SiP2O7 [P63/m], interstitial Br; the study of a defect in DD-RSH-CAM (with r2SCAN's lattice and size correction); depth of the defect donor level below the conduction band edge (DD-RSH-CAM functional): 7.50 eV; E_A − E_VBM of the defect (DD-RSH-CAM): 5.62 eV; DD-RSH-CAM depth of the defect's deepest level from the nearer band edge: 5.60 eV